Simulation summary

rVV10 gives WTiS₂Se₂ (P-3m1) ((0001) biaxial strain, ε = -0.5%) a volume per atom of 20.4 Å³/atom.
LDA predicts that K2HgGeSe4 (I-42m) has an electron effective mass m* of 0.37 m0.
r²SCAN gives ZnMg₂PbSe₄ (Pm) a harmonic average of the effective mass of holes over crystal directions of 0.547 m0.
GGA-PBEsol predicts that RuPt₉Mg₂ (P4/mmm) has an average DOS within approximately ±0.4 eV of the Fermi level of 0.961 states/eV per atom, a G_H of 99.70 GPa, a Young's modulus E in the Hill approximation of 262.3 GPa, a C11 of 338.3 GPa, a C12 of 189.6 GPa and a C13 of 186.5 GPa.
LDA predicts that Fe₂ReSi₃ (Cmmm) has a magnetocrystalline anisotropy energy density (positive for an easy axis) of -3.623 MJ/m³, an atomic orbital magnetic moment (most magnetic element) of 0.033 Bohr magnetons, a ν_H of 0.289, a longitudinal wave speed c_L in a polycrystal of 6.594 km s⁻¹, a v_t (polycrystal) of 3.593 km s⁻¹ and a θ_D from the mean sound velocity of 499.0 K.
GGA-PBEsol predicts that TiW2NiSi4 (Pm) (-1.2% uniaxial strain along [010]) has a volume per atom of 13.5 Å³/atom.
r²SCAN gives Zr4V4SiGe3 (Pm) an average DOS within approximately ±0.4 eV of the Fermi level of 0.635 states/eV per atom, a G_H of 94.00 GPa, a Young's modulus E in the Hill approximation of 235.5 GPa, a ν_H of 0.252, a longitudinal wave speed c_L in a polycrystal of 6.490 km s⁻¹ and a v_t (polycrystal) of 3.735 km s⁻¹.
vdW-DF2 predicts that Sn2Zr2Se7Te (Pm) has an average DOS within approximately ±0.4 eV of the Fermi level of 0.312 states/eV per atom.
r2SCANh gives PdCs₂O₂ (Immm) (lattice parameters set to Rb₂PdO₂ values) a calculated energy band gap of 2.24 eV.
r²SCAN gives Ga₂Cd₂O₅ (R3m) (sheared by +1.8% between the [0001] and [11-20] axes) a strain-induced change in total energy of 0.277 meV/atom and a shear stress τ of 0.344 GPa.
GGA-PBEsol gives Ga₂AuRh₄Fe (P4/mmm) ((001) biaxial strain, ε = +1.5%) a strain-induced change in total energy of 0.621 meV/atom and a mean biaxial stress (tension positive) of 0.113 GPa.
r²SCAN predicts that CuAlBr4 (I-4) has a bulk modulus K of 11 GPa.
r2SCAN-L gives MoTi₃N₄ (R-3m) an average DOS within approximately ±0.2 eV of the Fermi level of 0.496 states/eV per atom.
rev-vdW-DF2 gives cerium bromide (Cmcm) a calculated density of 5.273 g/cm3, a mean nearest-neighbour (NN) spacing of 2.982 Å, a lattice parameter a of 4.131 Å, a b-axis length of 12.59 Å, a c of 9.201 Å and an average distance from the Ce site to its 8 nearest neighbors of 3.039 Å. As measured, CeBr3 (P63/m) has a density of 5.1 g/cm³ (single crystal).
r2SCAN+rVV10 gives ScSb₃Se₆ (R-3m) ((0001) biaxial strain, ε = +1%) a lattice parameter a of 4.028 Å, a c of 114.8 Å, a calculated density of 5.460 g/cm3, a mean nearest-neighbour (NN) spacing of 2.787 Å, a minimum distance from Sc to its nearest neighbors of 2.639 Å and a longest Sc bond length in the first coordination shell of 2.883 Å.
HSE predicts that AlTaSi (P3₁12) has a bulk modulus K of 169 GPa.